When As on Si's site next to N on C's site in 4H-SiC (P63mc) (4H polytype, charge +1, spin 1/2, on the hexagonal site of C and the quasi-cubic site of Si, about Cs symmetry, nucleus: Si with 4 C at 1.88 Å, 3.03 Å from the atom with the most spin) is calculated with r2SCAN on HSE06 geometries, the spin density integrated over the atom's Voronoi cell is 0.020 electrons.

We ran PBEsol on HSE06 geometries on the (C(i) + Sn(Si)) complex in silicon (charge -1, spin 1/2, about Cs symmetry, nucleus: Si with 3 Si at 2.34 to 2.37 Å and 1 Sn at 2.63 Å, 5.78 Å from the atom with the most spin) (remark: probably depends on the cell's size) and found that its spin density integrated over the atom's Voronoi cell is 0.051 electrons.

We ran r2SCAN on HSE06 geometries on Cr on Hf's site in monoclinic HfO2 (P21/c) (charge -2, spin 2, about C1 symmetry, nucleus: Cr with 4 O at 1.98 to 2.13 Å, part of the defect and with the most spin) and found that its spin density integrated over the atom's Voronoi cell is 3.668 electrons.

We ran PBEsol on HSE06 geometries on P on Si's site next to P on Si's site in beta-Si3N4 (P63/m) (charge -1, spin 1/2, about C1 symmetry, nucleus: P with 2 N at 1.73 to 1.76 Å, part of the defect and with the most spin) (remark: this charge is never the stable one) and found that its spin density integrated over the atom's Voronoi cell is 0.528 electrons.

We ran r2SCAN on HSE06 geometries on the B(i) defect in α-quartz silica (charge +2, spin 1/2, about C1 symmetry, nucleus: Si with 4 O at 1.58 to 1.77 Å, 2.86 Å from the atom with the most spin) (remark: this charge is never the stable one) and found that its spin density integrated over the atom's Voronoi cell is 0.015 electrons.

When the V(Si) defect in zinc-blende SiGe (an ordered alloy, charge +1, spin 1/2, about C3v symmetry, nucleus: Si with 4 Ge at 2.40 to 2.41 Å, 2.41 Å from the atom with the most spin, mean of 3 alike) is calculated with PBEsol on HSE06 geometries (remark: sensitive to the k-mesh), the spin density integrated over the atom's Voronoi cell is 0.041 electrons.